First-principles data

| Compound | Symmetry | Method | Energy of formation [eV per atom] |
|---|---|---|---|
| HfYB4 | Pmmm | WC | -0.83 |